Relaxed structures from a DFT study of Zn on Al's site at the As core of the 90° Shockley partial in AlAs (F-43m)

They can include metastable forms and reference structures, such as a clean host or a free molecule. Learned potentials proposed many of the starting structures, and made any amorphous part.

The defect in the dipole's cell (Al287As288Zn, net moment 1 μB), relaxed in r2SCAN:
576
Lattice="19.6482 -19.728 0.0167 22.0094 19.728 -0.0284 0 0 16.0645" pbc="T T T"
Al 22.73 -16.021 0.011
Al 18.001 -12.738 0.009
As 10.99 -10.266 0.022
As 17.978 -10.272 0.007
Al 20.3 -9.451 0.005
As 20.342 -6.988 0.005
As 27.235 -6.997 0.001
Al 22.663 -6.16 0.001
Al 29.546 -6.202 0.021
Al 8.613 -6.131 0.017
As 36.277 -3.803 -0.006
As 8.521 -3.671 0.017
As 22.796 -3.696 -0.002
As 29.621 -3.739 0.015
Al 3.814 -2.866 0.009
Al 18.213 -2.873 0
As 18.574 -0.429 -0.004
Al 1.105 0.418 0.008
Al 7.931 0.419 0.047
As 35.464 2.821 0
As 21.197 2.874 -0.006
Al 23.53 3.713 -0.009
Al 16.688 3.756 -0.003
As 30.646 6.129 0.043
As 16.752 6.196 0.006
As 23.638 6.172 -0.002
Al 19.052 7.001 0
Al 25.97 6.986 0.003
Al 32.987 6.968 0
As 12.156 9.425 -0.01
As 19.068 9.451 0.006
As 26.002 9.453 0
Al 14.459 10.222 0.027
Al 21.368 10.283 -0.004
Al 28.329 10.279 0.012
As 21.325 12.742 -0.007
As 28.3 12.747 -0.005
Al 16.72 13.485 -0.001
Al 23.631 13.567 -0.011
As 23.514 16.027 -0.024
Al 18.879 16.831 -0.021
As 3.451 -0.416 0.062
Al 30.648 3.641 0.072
As 14.43 12.664 0.072
Al 31.941 -2.981 0.24
Al 13.988 0.621 0.229
As 32.497 -0.59 0.747
Al 11.633 0.616 1.39
As 34.782 -0.624 1.761
As 12.256 -3.582 1.864
As 28.859 -0.469 1.936
Al 24.378 0.427 1.929
As 10.969 2.941 1.923
As 16.975 -16.846 2.01
Al 19.285 -16.017 2.015
As 19.173 -13.559 2.014
As 26.065 -13.523 1.992
Al 14.473 -12.768 2.017
Al 21.482 -12.736 2.012
As 14.475 -10.282 2.013
As 21.452 -10.276 2.01
As 28.338 -10.274 1.997
Al 16.811 -9.452 2.016
Al 30.653 -9.519 2.009
Al 9.829 -9.405 2.034
Al 23.759 -9.447 2.01
As 30.645 -7.088 2.014
As 16.857 -6.98 2.02
As 23.792 -6.99 2.008
As 9.842 -6.91 2.023
Al 19.196 -6.163 2.014
Al 26.102 -6.181 2.005
Al 12.192 -6.071 1.955
As 5.032 -3.671 2.025
As 19.333 -3.699 2.018
As 26.202 -3.72 1.998
Al 35.152 -3.049 2.021
Al 21.675 -2.861 2.002
Al 28.512 -2.926 2.009
Al 14.696 -2.829 1.986
As 22.022 -0.411 1.985
Al 17.53 0.417 2.026
Al 39.322 0.428 1.967
As 4.227 2.872 1.999
As 17.765 2.872 2.006
As 24.696 2.877 1.99
Al 34.189 3.572 2.01
Al 20.073 3.706 2.006
Al 27.068 3.677 1.995
Al 6.486 3.761 1.963
Al 13.236 3.805 1.976
As 27.142 6.15 2.008
As 34.147 6.076 2
As 13.296 6.235 2.006
As 20.179 6.163 2.008
Al 8.712 7.017 1.958
Al 15.607 6.991 2.014
Al 22.49 6.999 2.007
As 15.613 9.431 2.031
As 22.523 9.461 2.007
As 29.513 9.454 2.023
Al 17.91 10.253 2.016
Al 24.841 10.288 2.007
As 17.869 12.704 2.017
As 24.811 12.754 2
Al 20.157 13.548 2.003
Al 27.131 13.591 2.004
As 20.04 16.006 1.988
Al 22.325 16.849 1.983
As 22 19.305 1.983
Al 32.939 -6.308 2.125
Al 7.356 -2.803 2.058
As 15.24 -0.422 2.065
Al 4.639 0.428 2.052
As 31.759 2.781 2.145
Al 29.487 6.966 2.05
As 7.024 -0.351 2.175
As 32.896 -3.881 2.268
Al 31.107 0.392 2.473
As 11.794 -0.396 3.704
Al 11.192 -2.777 3.932
As 38.123 -0.425 3.923
Al 27.71 0.415 3.89
Al 35.736 0.406 3.877
As 20.443 -16.851 4.022
Al 22.74 -16.02 4.025
As 15.675 -13.57 4.021
As 22.629 -13.565 4.021
Al 18.001 -12.743 4.02
Al 24.925 -12.738 4.014
As 10.992 -10.279 4.034
As 17.98 -10.279 4.019
As 24.886 -10.288 4.016
Al 20.302 -9.457 4.018
Al 27.189 -9.49 4.008
Al 13.316 -9.409 4.014
As 27.188 -7.052 4.014
As 20.345 -6.995 4.017
As 13.339 -6.915 3.995
Al 29.505 -6.334 4.022
Al 22.662 -6.162 4.014
Al 15.698 -6.128 4.025
Al 8.684 -6.019 4.034
As 29.493 -3.916 4.006
As 15.802 -3.658 4.035
As 22.79 -3.703 4.009
As 8.713 -3.499 4.036
Al 3.794 -2.874 4.024
Al 18.187 -2.858 4.021
Al 25.111 -2.877 4.002
As 3.455 -0.421 4.019
As 25.403 -0.421 3.974
Al 1.127 0.424 3.999
Al 14.09 0.408 4.049
Al 20.915 0.422 4.02
As 28.214 2.841 4.03
As 14.326 2.872 3.967
As 21.208 2.874 4.01
As 35.449 2.852 4.004
As 7.57 3.015 3.996
Al 16.627 3.693 4.007
Al 23.541 3.709 4.001
Al 37.789 3.694 3.984
Al 9.867 3.798 3.953
As 16.723 6.149 4.02
As 9.858 6.237 3.961
As 23.649 6.174 4.01
Al 12.157 7.023 4.008
Al 19.029 6.973 4.015
Al 25.981 6.999 4.012
Al 32.991 6.954 4.015
As 19.056 9.428 4.019
As 12.151 9.455 4.017
As 26.023 9.473 4.012
Al 14.468 10.208 4.049
Al 21.357 10.269 4.015
Al 28.354 10.319 4.022
As 21.317 12.729 4.01
As 28.36 12.808 4.008
Al 16.724 13.497 4.035
Al 23.622 13.558 4.005
As 23.501 16.017 3.993
Al 18.881 16.85 3.987
As 36.288 -3.778 4.051
As 18.565 -0.413 4.07
Al 30.629 3.623 4.142
As 30.647 6.109 4.081
As 14.451 12.639 4.094
Al 8.034 0.62 4.249
Al 31.708 -3.042 4.264
As 31.184 -0.625 4.81
Al 10.381 0.615 5.406
As 28.871 -0.619 5.78
As 34.81 -0.483 5.927
Al 39.301 0.419 5.936
As 10.978 2.945 5.94
As 16.957 -16.854 6.024
Al 19.275 -16.026 6.029
As 19.164 -13.566 6.032
As 26.065 -13.522 6.036
Al 14.51 -12.729 6.03
Al 21.476 -12.744 6.03
As 14.491 -10.255 6.019
As 21.444 -10.285 6.029
As 28.34 -10.273 6.018
Al 23.75 -9.458 6.022
Al 30.65 -9.498 6.044
Al 9.83 -9.411 6.042
Al 16.825 -9.444 6.026
As 16.869 -6.979 6.021
As 23.776 -7.004 6.024
As 9.842 -6.915 6.038
Al 19.205 -6.163 6.024
Al 26.087 -6.212 6.024
Al 12.189 -6.072 6.023
As 26.16 -3.762 6.021
As 5.011 -3.699 6.023
As 19.34 -3.703 6.019
As 12.249 -3.579 6.023
Al 28.471 -3.039 6.006
Al 21.68 -2.866 6.019
Al 35.126 -2.947 6.038
Al 7.327 -2.823 6.028
As 22.028 -0.418 6.023
Al 24.352 0.439 6
As 4.221 2.88 6.022
As 17.744 2.865 6.019
As 24.679 2.888 6.017
Al 13.267 3.739 5.979
Al 20.064 3.695 6.015
Al 27.036 3.702 6.016
Al 34.276 3.688 6.049
Al 6.489 3.761 6.031
As 13.291 6.185 6.003
As 20.173 6.155 6.021
As 27.133 6.168 6.027
As 34.195 6.156 6.025
Al 8.716 7.013 5.981
Al 15.596 6.974 6.03
Al 22.487 6.989 6.017
As 22.52 9.451 6.02
As 29.51 9.463 6.036
Al 17.911 10.237 6.029
Al 24.838 10.276 6.019
As 17.879 12.685 6.03
As 24.803 12.74 6.012
Al 20.16 13.552 6.016
Al 27.122 13.571 6.01
As 20.041 16.015 5.999
Al 22.328 16.856 6
As 22.01 19.315 5.974
As 30.643 -7.063 6.053
Al 32.946 -6.297 6.111
Al 14.663 -2.806 6.063
As 6.783 -0.413 6.103
Al 4.495 0.425 6.056
Al 17.383 0.42 6.069
Al 29.478 6.981 6.065
As 15.611 9.418 6.054
As 32.908 -3.859 6.198
As 14.993 -0.356 6.183
As 31.943 2.831 6.173
Al 32.594 0.448 6.496
As 10.227 -0.413 7.71
Al 10.844 -2.803 7.941
Al 27.939 0.419 7.914
Al 35.958 0.392 7.894
As 20.435 -16.853 8.04
Al 22.731 -16.02 8.043
As 15.678 -13.561 8.043
As 22.632 -13.56 8.038
Al 18.003 -12.737 8.042
Al 24.92 -12.699 8.031
As 17.977 -10.271 8.039
As 24.899 -10.251 8.032
Al 20.3 -9.451 8.037
Al 27.209 -9.452 8.026
Al 13.324 -9.434 8.033
As 13.367 -6.957 8.01
As 20.341 -6.988 8.037
As 27.232 -7 8.034
Al 15.718 -6.154 8.032
Al 22.662 -6.16 8.034
Al 8.613 -6.132 8.049
As 36.277 -3.798 8.028
As 8.522 -3.671 8.05
As 15.85 -3.694 8.029
As 22.794 -3.697 8.031
Al 3.816 -2.865 8.041
Al 18.213 -2.874 8.033
Al 25.118 -2.863 8.024
As 18.573 -0.429 8.027
As 25.552 -0.416 7.95
As 38.268 -0.436 7.975
Al 1.11 0.419 8.039
Al 20.897 0.423 8.014
As 35.471 2.828 8.044
As 7.628 2.885 8.013
As 21.196 2.874 8.026
As 28.243 2.86 8.003
As 14.393 3.017 8.017
Al 23.528 3.713 8.024
Al 37.795 3.703 8.019
Al 9.88 3.778 7.955
Al 16.688 3.756 8.029
As 9.855 6.216 7.984
As 16.752 6.195 8.039
As 23.636 6.172 8.03
Al 12.161 6.989 8.012
Al 19.052 7 8.032
Al 25.968 6.987 8.036
Al 32.989 6.964 8.039
As 12.156 9.425 8.022
As 19.069 9.45 8.039
As 26.001 9.453 8.032
Al 21.369 10.282 8.029
Al 28.328 10.28 8.043
As 21.326 12.741 8.025
As 28.3 12.747 8.026
Al 16.721 13.484 8.031
Al 23.633 13.567 8.021
As 23.517 16.027 8.008
Al 18.883 16.828 8.011
As 10.989 -10.271 8.055
Al 29.542 -6.211 8.056
As 29.608 -3.746 8.052
As 3.455 -0.415 8.093
Al 7.932 0.419 8.082
Al 30.642 3.627 8.138
As 30.651 6.114 8.07
Al 14.459 10.221 8.062
As 14.43 12.664 8.109
Al 31.928 -3.016 8.268
Al 13.988 0.621 8.261
As 32.476 -0.608 8.785
Al 11.633 0.616 9.424
As 34.779 -0.617 9.792
As 12.257 -3.583 9.896
As 16.976 -16.845 10.047
Al 19.286 -16.016 10.049
As 19.173 -13.558 10.047
As 26.065 -13.523 10.024
Al 21.482 -12.736 10.045
As 14.475 -10.282 10.047
As 21.452 -10.277 10.042
As 28.338 -10.274 10.03
Al 16.811 -9.453 10.049
Al 30.654 -9.519 10.042
Al 23.758 -9.447 10.042
As 30.645 -7.089 10.048
As 23.791 -6.991 10.04
Al 19.196 -6.164 10.046
Al 26.101 -6.182 10.039
Al 12.192 -6.071 9.988
As 26.199 -3.721 10.032
Al 21.674 -2.862 10.036
Al 14.697 -2.829 10.018
As 28.848 -0.473 9.967
As 22.017 -0.411 10.017
Al 24.371 0.429 9.965
Al 39.328 0.43 10
As 4.227 2.872 10.031
As 10.969 2.941 9.955
As 17.765 2.871 10.038
As 24.695 2.878 10.022
Al 20.073 3.705 10.038
Al 27.066 3.679 10.037
Al 6.486 3.761 9.996
Al 13.236 3.805 10.009
As 34.147 6.076 10.038
As 13.296 6.235 10.038
As 20.179 6.163 10.041
As 27.142 6.151 10.039
Al 8.712 7.017 9.99
Al 15.607 6.991 10.047
Al 22.49 6.999 10.04
As 22.523 9.461 10.039
Al 17.911 10.252 10.047
Al 24.841 10.288 10.04
As 17.87 12.703 10.048
As 24.811 12.754 10.033
Al 20.158 13.547 10.034
Al 27.132 13.591 10.037
As 20.042 16.005 10.019
Al 22.327 16.849 10.014
As 22.004 19.304 10.011
Al 14.473 -12.769 10.054
Al 9.829 -9.405 10.066
As 16.857 -6.981 10.053
As 9.842 -6.91 10.054
As 5.032 -3.671 10.058
As 19.332 -3.7 10.05
Al 35.147 -3.049 10.055
Al 28.508 -2.93 10.054
Al 7.357 -2.802 10.09
As 15.24 -0.422 10.096
Al 4.64 0.428 10.085
Al 17.531 0.416 10.059
Al 34.188 3.571 10.062
Al 29.488 6.965 10.081
As 15.613 9.432 10.066
As 29.514 9.453 10.05
Al 32.935 -6.3 10.16
As 7.024 -0.35 10.209
As 31.758 2.776 10.192
As 32.887 -3.869 10.308
Al 31.081 0.392 10.545
As 11.796 -0.397 11.736
As 38.128 -0.426 11.944
Al 27.707 0.414 11.93
Al 24.925 -12.739 12.047
As 24.885 -10.289 12.048
Al 27.188 -9.491 12.041
Al 13.316 -9.407 12.047
As 27.187 -7.054 12.047
As 20.345 -6.995 12.049
As 13.339 -6.913 12.027
Al 22.662 -6.163 12.047
As 29.499 -3.92 12.041
As 22.79 -3.703 12.042
Al 25.11 -2.876 12.038
Al 11.192 -2.777 11.964
As 25.398 -0.42 12.005
Al 1.125 0.423 12.032
Al 35.737 0.399 11.953
As 35.443 2.848 12.05
As 14.326 2.872 11.999
As 21.208 2.874 12.042
As 7.57 3.015 12.029
Al 16.628 3.693 12.04
Al 23.541 3.709 12.034
Al 37.779 3.691 12.021
Al 9.867 3.798 11.986
As 9.858 6.237 11.993
As 23.65 6.174 12.042
Al 12.157 7.023 12.041
Al 19.029 6.974 12.047
Al 25.982 6.999 12.046
As 12.151 9.456 12.05
As 26.024 9.473 12.044
Al 21.357 10.269 12.047
As 21.317 12.729 12.042
As 28.36 12.808 12.039
Al 23.622 13.558 12.038
As 23.5 16.016 12.026
Al 18.879 16.849 12.017
As 20.442 -16.852 12.056
Al 22.739 -16.021 12.058
As 15.675 -13.571 12.055
As 22.629 -13.566 12.053
Al 18 -12.744 12.054
As 10.992 -10.275 12.067
As 17.98 -10.28 12.052
Al 20.301 -9.457 12.051
Al 29.504 -6.333 12.057
Al 15.699 -6.127 12.058
Al 8.684 -6.019 12.066
As 36.287 -3.781 12.08
As 15.802 -3.657 12.067
As 8.713 -3.499 12.069
Al 3.793 -2.875 12.056
Al 18.188 -2.857 12.054
As 3.453 -0.421 12.051
As 18.566 -0.413 12.103
Al 14.092 0.408 12.082
Al 20.915 0.422 12.054
As 28.218 2.841 12.06
As 16.724 6.149 12.052
As 30.643 6.12 12.106
Al 32.989 6.957 12.054
As 19.056 9.428 12.051
Al 14.465 10.214 12.081
Al 28.355 10.319 12.053
As 14.448 12.646 12.127
Al 16.723 13.498 12.064
Al 30.639 3.634 12.204
Al 31.698 -2.999 12.308
Al 8.034 0.62 12.284
As 31.218 -0.596 12.862
Al 10.379 0.615 13.435
As 28.886 -0.623 13.795
Al 28.474 -3.032 14.035
As 34.795 -0.5 13.96
Al 24.356 0.438 14.035
Al 39.294 0.414 13.971
As 10.979 2.945 13.972
As 24.68 2.887 14.049
Al 13.267 3.739 14.011
Al 20.064 3.695 14.047
Al 27.04 3.699 14.048
As 13.291 6.185 14.035
Al 8.715 7.014 14.014
Al 22.488 6.989 14.05
As 24.802 12.74 14.044
Al 20.158 13.553 14.048
Al 27.122 13.57 14.042
As 20.038 16.015 14.031
Al 22.325 16.856 14.031
As 22.007 19.315 14.005
As 16.954 -16.857 14.057
Al 19.27 -16.028 14.062
As 19.163 -13.567 14.064
As 26.064 -13.522 14.068
Al 14.507 -12.726 14.063
Al 21.475 -12.745 14.062
As 14.493 -10.252 14.052
As 21.443 -10.285 14.061
As 28.34 -10.272 14.05
Al 23.75 -9.458 14.054
Al 30.65 -9.496 14.077
Al 9.83 -9.408 14.074
Al 16.826 -9.442 14.059
As 30.645 -7.061 14.085
As 16.87 -6.977 14.053
As 23.776 -7.005 14.057
As 9.842 -6.912 14.071
Al 32.943 -6.278 14.144
Al 19.205 -6.162 14.056
Al 26.087 -6.211 14.057
Al 12.19 -6.07 14.055
As 26.163 -3.762 14.054
As 5.011 -3.7 14.056
As 19.341 -3.703 14.052
As 12.249 -3.578 14.056
Al 21.681 -2.866 14.052
Al 35.133 -2.927 14.068
Al 7.326 -2.822 14.061
Al 14.664 -2.805 14.095
As 6.779 -0.414 14.135
As 22.031 -0.418 14.057
Al 4.491 0.423 14.089
Al 17.384 0.42 14.103
As 4.22 2.879 14.055
As 17.745 2.865 14.051
Al 34.231 3.683 14.084
Al 6.488 3.761 14.063
As 20.174 6.156 14.054
As 27.135 6.167 14.059
As 34.198 6.159 14.057
Al 15.596 6.976 14.062
Al 29.479 6.986 14.096
As 15.61 9.419 14.084
As 22.52 9.451 14.053
As 29.51 9.467 14.067
Al 17.91 10.239 14.06
Al 24.838 10.276 14.051
As 17.877 12.686 14.061
As 32.911 -3.846 14.23
As 14.994 -0.356 14.216
As 31.919 2.842 14.197
Zn 32.607 0.495 14.55
As 10.227 -0.412 15.74
Al 27.963 0.414 15.925
Al 35.941 0.376 15.901
As 13.368 -6.955 16.042
Al 10.844 -2.802 15.973
As 25.565 -0.416 15.984
As 38.263 -0.436 16.012
Al 20.899 0.423 16.047
As 7.628 2.885 16.045
As 28.247 2.859 16.034
As 14.393 3.017 16.049
Al 37.78 3.699 16.048
Al 9.88 3.778 15.986
As 9.855 6.216 16.016
Al 12.161 6.989 16.044
As 20.434 -16.854 16.071
As 15.677 -13.562 16.073
As 22.632 -13.56 16.071
Al 24.92 -12.698 16.063
As 24.9 -10.25 16.064
Al 13.324 -9.432 16.064
Al 27.21 -9.45 16.058
Al 15.718 -6.153 16.065
As 15.851 -3.693 16.061
Al 25.122 -2.86 16.053
